DFT results

According to PBEsol, the band of the O-H stretch of weakly hydrogen-bonded OH bonded to Si (the higher in wavenumber of 2 such; 2 modes per cell) at the reacting site after the step O-MoOCl3* + H → O-MoOCl2* + HCl (earlier: MoOCl4 binds at O-H and loses Cl as HCl) on α-cristobalite SiO2(101) with 4.9 single silanols per nm² (1.6 nm² cell) (remark: not checked against measurements; the product may have lower forms) has an IR intensity per cell with the field normal to the surface of 17 km/mol.
According to rev-vdW-DF2, the band of the bend of SiH bonded to three Si (4 modes per cell) at the reacting site after the step Br* + H* → HBr(g) (at two bonded surface atoms (Ge-Br and Ge-H)) on otherwise H-covered Si(110) (1.3 nm² cell) (remark: not checked against measurements; the product may have lower forms) has an IR intensity per cell with the field normal to the surface of 1.6 km/mol.